Computed values

[PBEsol] Sb in Ag at 192 °C and +1 GPa (remark: positive pressure is hydrostatic tension): vacancy-impurity binding energy EB = 0.217 eV, energy barrier for exchange = 0.499 eV, solute relaxation volume (ΔV_rel) = 6.74 Å3
[LDA] Tl in Cu at 250 °C and −1.5 GPa (remark: positive pressure is hydrostatic tension): vacancy-impurity binding energy EB = 0.492 eV, energy barrier for exchange = 0.320 eV, solute relaxation volume (ΔV_rel) = 11.8 Å3, log₁₀ solute diffusivity (cm²/s) = -19.42
[LDA] Sb in a dilute Cu–Sb alloy at 320 °C and +1 GPa (remark: positive pressure is hydrostatic tension): vacancy-impurity binding energy EB = 0.589 eV, energy barrier for exchange = 0.487 eV, impurity diffusion activation energy = 1.62 eV, log₁₀ solute diffusivity (cm²/s) = -15.75